Simulation summary

According to r2SCAN with HSE06 band edges, a film of crystalline ZrN on a-HfSiO₄, interfacial oxygen 4.5 nm⁻² (remark: a learned potential made the glass; doubtful) has a hole barrier of 4.278 eV.